Crystal, Space group, Case, Functional, Remark, Highest optical phonon frequency at Γ [1/cm], experimental value
Fe3Si (iron silicide), Fm-3m, -3.6% [110] uniaxial strain, DFT (r2SCAN), without LO-TO splitting, 375, -
Ga2AlAs3, P3m1, +2.4% biaxial strain in the (0001) plane, DFT (r2SCAN), without LO-TO splitting, 373, -
K2Li2ZrSe4, C2/m, -, DFT (PBEsol), without LO-TO splitting, 421, -
Li2SnF6, P-31m, -, DFT (r2SCAN), without LO-TO splitting, 572, -
Ba2HfPdO6 (barium hafnium palladium oxide), Fm-3m, -, DFT (PBEsol), without LO-TO splitting, 767, -
Al6BAs7, R3m, -, DFT (r2SCAN), without LO-TO splitting, 630, -
intermetallic BaAg2Zn, R-3m, -, DFT (PBEsol), without LO-TO splitting, 162, -
ordered Ta0.5Nb1.5Ni, Amm2, under biaxial strain of -0.8% in the (100) plane, DFT (r2SCAN), without LO-TO splitting, 259, -
intermetallic TiCu3, Pm-3m, fixed TiPd3 cell, EAM (force field), without LO-TO splitting, 200, -
Cu6S2Se, I4/mmm, -, DFT (r2SCAN), without LO-TO splitting, 274, -
β′-MoO3, -, applied [010]–[001] shear of +4.5%, DFT (r2SCAN), without LO-TO splitting, 1030, "unstrained MoO3 (α, orthorhombic, Pnma): highest zone-centre phonon = 995 cm⁻¹ (powder, Raman-active modes only, Raman scattering)"
KNaTiF6 (potassium sodium titanium fluoride), P312, under biaxial strain of +2% in the (10-10) plane, DFT (r2SCAN), without LO-TO splitting, 592, -
intermetallic Zr2MoRh, Fm-3m, -, DFT (PBEsol), without LO-TO splitting, 210, -
WGe (tungsten germanide), P2_13, -4.5% [111] uniaxial strain, HSEsol, without LO-TO splitting, 335, -
intermetallic TiAuZnAl, F-43m, -, SevenNet-l3i5 (machine-learned potential), without LO-TO splitting, 242, -
CdAg2GeSe2Te2, C2, +0.5% [010] uniaxial strain, DFT (r2SCAN), without LO-TO splitting, 253, -
VPtGe (vanadium platinum germanide), P2_1/m, under biaxial strain of +4.5% in the (100) plane, PET-OMat-S (machine-learned potential), without LO-TO splitting, 262, -
intermetallic HfPdAgZn, F-43m, -, PET-OMAD-S (machine-learned potential), without LO-TO splitting, 157, -
RhAg2O2F, P-3m1, -, SevenNet-0 (machine-learned potential), without LO-TO splitting, 443, -
InB2N2P, I-4m2, -, DFT (PBEsol), without LO-TO splitting, 863, -
Zn2HgAsI3, Pm, +1.6% biaxial strain in the (010) plane, hybrid DFT (HSE06), without LO-TO splitting, 252, -
V6IrGe, Pm-3, -, DFT (PBEsol), without LO-TO splitting, 289, -
ordered Rb0.5K1.5S, P-4m2, fixed CsK3S2 cell, GAM, without LO-TO splitting, 167, -
RbScO2 (rubidium scandium oxide), I-42d, under 3 GPa, r²SCAN+D3(BJ), without LO-TO splitting, 754, -